DFT results

## Ag2CdSnSTe3 (Cm)
r2SCAN+rVV10 results
formation energy: -0.28 eV per atom

## Zn2Hg4Se3S3 (P1)
HSE results
formation energy: -0.49 eV per atom

## TlInS (Cmcm)
LDA results
remark: doubtful: it includes the strain energy of another functional's geometry
formation energy: -0.33 eV per atom

## CdGaAsS (R3m)
RPA@r2SCAN results
formation energy: -0.64 eV per atom